Computed values

Y3Ga3Si2 (Cmcm) by DFT (r2SCAN) -> C11 150 GPa, C12 66.6 GPa, C13 71.2 GPa, C22 152 GPa, C23 18.8 GPa, C33 140 GPa
monoclinic BiPTe2Y4 (P2/m, No. 10) by r2SCAN+rVV10 -> average imaginary part of the interband relative permittivity (800–2500 nm) 6.3
triclinic Al2MgO16Si6 (P1, No. 1) by DFT (r2SCAN) -> nearest-neighbour bond length d(Si–O) 1.57 Å, nearest-neighbour bond length d(Al–O) 1.70 Å, nearest-neighbour bond length d(Mg–O) 1.99 Å
NaGaW2O8 (P2/c) by DFT (r2SCAN) -> EFG Vzz (Na) -0.76 ×10²¹ V/m², ηQ(Na) 0.01, magnitude of e²qQ/h at the Na site 1.92 MHz, highest NQR transition frequency for Na 0.961 MHz, EFG Vzz (Ga) -2.43 ×10²¹ V/m², ηQ(Ga) 0.68
rhombohedral MgSc2YZn4 (R-3m, No. 166) by DFT (r2SCAN) -> C11 126 GPa, C12 36.9 GPa, C13 51.8 GPa, C33 101 GPa, C44 36.2 GPa, C14 -18.0 GPa
tetragonal CuGa4La5 (P4/mmm, No. 123) by DFT (r2SCAN) -> interband contribution to ε2 at 3 eV 9.5, interband contribution to ε2 at 5 eV 7.0
tetragonal GaIn3Ti4 (P4/mmm, No. 123) by DFT (r2SCAN) -> nearest-neighbour bond length d(Ti–Ga) 2.77 Å, shortest In–In bond length 2.94 Å, shortest Ti–Ti bond length 2.94 Å
monoclinic CoNi3Si4 (Pm, No. 6) by DFT (r2SCAN) -> C46 -2.3 GPa